Computed values

| formula | case | method | remark | isotropic ²⁹Si hyperfine coupling a [MHz] | axial ²⁹Si hyperfine coupling b (A∥ = a + 2b) [MHz] |
|---|---|---|---|---|---|
| c-silicon | interstitial F atom complexed with a substitutional Pt atom (F_{i}–Pt_{Si}), charge 0, spin 1/2, about Cs symmetry, nucleus: Si with 3 Si at 2.34 to 2.36 Å and 1 Pt at 2.35 Å, 2.35 Å from the atom with the most spin, mean of 2 alike | DD-PBE0 on HSE06 geometries | sensitive to the k-mesh; rough, as it's sensitive to the k-mesh; the isotropic part lacks core polarization | -77.0 | -16.1 |